DFT results

CaRhGa$_4$ (Pmma) was studied in r²SCAN, where its avg. Bader vol. (Ca) equals 13.8 Å^3, its avg. Bader vol. (Rh) equals 20.1 Å^3 and its avg. Bader vol. (Ga) equals 18.6 Å^3.
Within r²SCAN, CoPtGe (P2$_1$/m) is found to have a ρλ along the worst axis of 18.0 ×10⁻¹⁶ Ω m² and a current spin polarization of 63 %.